wurtzite gallium nitride in P6$_3$mc, #186, N–H complex (N$_\text{i}$–H$_\text{i}$), charge +1, spin 1/2, about C1 symmetry, nucleus: Ga with 4 N at 1.95 to 1.97 Å, 2.91 Å from the atom with the most spin by PBEsol on HSE06 geometries → quadrupole coupling eQVzz/h of ⁶⁹Ga -3.80 MHz, net spin on the atom (in its Voronoi cell) 0.003 electrons